When a Ga atom (with a share of the trapped electrons; neighbours O at 1.88 and 1.89 Å; nearest metal Ga at 2.59 Å; 4.17 Å from the defect) at interstitial H (charge -1; as a hydroxyl; nearest metals Ga at 2.2 Å, Ga at 2.2 Å, Zn at 2.4 Å, Ga at 2.9 Å and Ga at 3.1 Å) in amorphous Ga-Zn oxide (Ga:Zn = 2:1) is calculated with r2SCAN (remark: not checked against measurements; a learned potential made the glass; metals trap two of the electrons; without the cell's charged background, about 0.2 eV higher per unit of positive charge; with the core hole its sign may differ), the initial-state Ga 1s binding-energy shift (relative to its element's mean in the defect-free film) is 0.15 eV and the initial-state Ga 1s binding-energy shift (relative to the same atom without the defect) is -0.47 eV.
When a Ga atom (with a share of the trapped electrons; neighbours O at 1.89, 1.91 and 1.94 Å; nearest metal Ga at 2.47 Å; 2.8 Å from the defect) at interstitial H (charge -1; as a hydroxyl; nearest metals Ga at 2.6 Å, In at 2.7 Å, Ga at 2.8 Å, Ga at 3.1 Å and Ga at 3.2 Å) in amorphous In-Ga-O with In:Ga = 1:5 is calculated with r2SCAN (remark: not checked against measurements; a learned potential made the glass; metals trap two of the electrons, and in HSE06 such forms are almost never as stable as charge +1; includes a lasting rearrangement of the glass; without the cell's charged background, about 0.2 eV higher per unit of positive charge; with the core hole its sign may differ), the initial-state Ga 1s binding-energy shift (relative to its element's mean in the defect-free film) is 0.12 eV and the initial-state Ga 1s binding-energy shift (relative to the same atom without the defect) is 0.33 eV.